Simulation summary

formula; space group; system; theory; remark; result; expt.
TiAsSe4; P2/m; -; rev-vdW-DF2; doubtful: the k-mesh, or the interpolation on it, may be too coarse; density of states within about 0.2 eV of the Fermi energy 0.463 states/eV per atom; -
ε-Bi2O3; Pccn; -1% uniaxial strain along [100]; GW (G₀W₀@r2SCAN); -; calculated Eg 3.2 eV; Bi2O3 (phase not stated): band gap = 2.8 eV (n-type electrode)
Mo5Ru3Ni2; Cm; -; r2SCAN+rVV10; -; density of states within about 0.2 eV of the Fermi energy 0.891 states/eV per atom; -
lithium scandate; R-3m; -; SevenNet-l3i5 (machine-learned potential); without LO-TO splitting; highest-frequency Γ mode without LO–TO splitting 808 cm^-1; -
Nb2RuCo3; R-3m; -; r2SCAN+rVV10; -; density of states within about 0.2 eV of the Fermi energy 1.431 states/eV per atom; -
AlLuO3; R-3c; -; GGA-PBEsol; -; directional harmonic mean hole mass ⟨1/mh*⟩⁻¹ 0.950 mₑ; -
Mn3Co2Ni7; Pmmm; -1.5% uniaxial strain along [100]; MEAM (force field); -; average volume per atom 11 Å3/atom; -
Hf4Se5S3; Pm; Pm order with 33% unlike pairs; rVV10; -; energy measured from that of the Pm ordering with an unlike-pair fraction of 54% -1.762 meV per atom; -
Ba3SiCl2; Immm; -; r2SCAN+D3(BJ); doubtful: it includes the strain energy of another functional's geometry; E_f -1.7 eV/atom; -
SnSi3O8; C2; +3% biaxial strain in the (001) plane; MACE-MPA-0+D3(BJ) (machine-learned potential); doubtful: the cell's symmetry or starting geometry may have kept it from a lower structure; strain energy per atom 2.838 meV per atom; -
SrFeAlSe4; P4/nbm; at 2 GPa; PET-OMat-S (machine-learned potential); -; average volume per atom 26 Å3/atom; -
Ca3FeNb2O9; P-3m1; at 3 GPa; HSE; -; "density of states within about 0.4 eV of the Fermi energy 0.049 states/eV per atom; electron spin polarization in an energy window around EF -97.05 %; largest single-site spin moment (m_max) 3.645 μ_B"; -
Al2SSeTe; P1; P1 order with 62% unlike pairs; MS2; -; effective mass of electrons 0.42 mₑ; -
neptunium tribromide; P6_3/m; -; LDA+U; -; largest single-site spin moment (m_max) 4.037 μ_B; -
ZrIr2Si; Cmcm; -0.75% biaxial strain in the (010) plane; r²SCAN; -; "longest Zr bond length in the first coordination shell 3.267 Å; strain perpendicular to the (010) plane 0.677 %"; -
AuCu2GaS4; I-42m; -; MS-PBEl; -; density of states within about 0.2 eV of the Fermi energy 0.648 states/eV per atom; -
krypton; Fm-3m; at 4 GPa; rSCAN; -; calculated direct band gap 8.278 eV; Kr (solid, Fm-3m) at ambient pressure: band gap = 11.6 eV (single crystal)
Y3Ru2In; P4/mmm; +2% uniaxial strain along [100]; PBEsol+DMFT; -; "maximum PM-phase persistent d-shell moment 0.059 μ_B; largest instantaneous d-shell moment m_inst 1.458 μ_B; quasiparticle mass renormalization 1.080"; -
BeZn3SeTe3; Amm2; -; r²SCAN; -; directional harmonic mean hole mass ⟨1/mh*⟩⁻¹ 0.271 mₑ; -
TaNi7; C2/m; -; GGA-PBEsol; -; E_f -0.2 eV/atom; -
KAc2OsSe6; Fm-3m; -; TPSS; -; "density of states within about 0.2 eV of the Fermi energy 0.712 states/eV per atom; electron spin polarization in an energy window around EF -13.52 %; largest single-site spin moment (m_max) 1.543 μ_B"; -
YBiO2Se; Cmcm; -; GGA-PBEsol; -; directional harmonic mean hole mass ⟨1/mh*⟩⁻¹ 0.574 mₑ; -
TiNiCo2; P4/mmm; at 5 GPa; GGA-PBEsol; -; "lattice constant a 3.524 Å; c 3.509 Å; volumetric mass density 8.553 g/cm³; nearest-neighbor distance averaged over all atoms 2.487 Å; shortest Co–neighbor distance in the first coordination shell 2.487 Å; longest Co bond length in the first coordination shell 2.492 Å"; -
Cu2SnBi; P-3m1; P-3m1 order with 50% unlike pairs; GGA-PBEsol; -; calculated Eg 0.0 eV; -